Computed values

Q: What does DFT (PBEsol) give for intermetallic Co₂CuIn in P4/mmm, tetragonal (remark: doubtful: it relaxed to a cell whose proportions differ from the given one's by over 8%)?
A: The magnetic moment is 0.6 μ_B/atom.

Q: What does DFT (r2SCAN) give for C₁₆H₄I₄Sb₄ in P-1, triclinic (at a pressure of 1.5 GPa)?
A: The computed energy gap is 0.0 eV.

Q: What does mBJ give for CaB4O7 in Cmcm (+3.6% biaxial strain in the (001) plane)?
A: The reciprocal of the direction-averaged inverse hole effective mass is 3.158 m0.

Task: estimate the MACE-MPA-0 (machine-learned potential) result for intermetallic Co₇AgNi₂ in P3m1, trigonal (remark: without LO-TO splitting).
Answer: ω_max(Γ) 259 cm⁻¹

Task: estimate the DFT (r2SCAN) result for AlGeTaO6 in P42nm (+1% uniaxial strain along [001]).
Answer: V/N 10 Å³/atom

Q: What does DFT-LDA give for C₁₀H₈Br₂F₂Sb₂Pd in P-1, triclinic (remark: doubtful: it includes the strain energy of another functional's geometry)?
A: The heat of formation is 0.0 eV/atom.

Task: estimate the GLLB-SC result for C3ClN in P21/m.
Answer: computed energy gap 6.0 eV

Task: estimate the MACE-MPA-0 (machine-learned potential) result for cesium chromium telluride (CsCrTe₂) in R3m, rhombohedral (at a pressure of 1 GPa).
Answer: V/N 33 Å³/atom

Q: What does PET-OMAD-S (machine-learned potential) give for ordered Cd₀.₇₅Hg₀.₂₅Se₀.₆₂₅Te₀.₃₇₅ in P3m1, trigonal?
A: The softest optical mode frequency at q = 0 (negative if unstable) is 13.38 cm⁻¹.

Task: estimate the SevenNet-0 (machine-learned potential) result for intermetallic Au₂CuSn in R3m, rhombohedral.
Answer: G_Hill 4.66 GPa, Young's modulus (Voigt–Reuss–Hill average) 13.75 GPa, C11 108.6 GPa, C12 95.02 GPa, C13 80.07 GPa and C33 90.48 GPa

Q: What does HSE06+D3 give for Te₂Se in R3m, rhombohedral (biaxially strained by +1.2% in the (0001) plane)?
A: The computed energy gap is 0.7 eV.

Task: estimate the DFT (PBEsol) result for intermetallic Ba₃Li₃CdAu₄ in Cm, monoclinic.
Answer: near-Fermi-level density of states (DOS, window half-width ≈ 0.4 eV) 0.510 states/eV per atom

Q: What does DFT (PBEsol) give for Rb2LiHoF6 in Fm-3m?
A: The heat of formation is -3.3 eV/atom.

Task: estimate the PBEsol+D3(BJ) result for sodium aluminum telluride (NaAlTe₂) in P-3m1, trigonal.
Answer: average electron effective mass 0.29 m0

Q: What does MACE-MPA-0+D3(BJ) (machine-learned potential) give for NS₂ in P4₂nm, tetragonal (at a pressure of 2 GPa)?
A: The V/N is 18 Å³/atom.

Task: estimate the RPA@r2SCAN result for intermetallic AuSnBi in F-43m, cubic.
Answer: heat of formation 0.0 eV/atom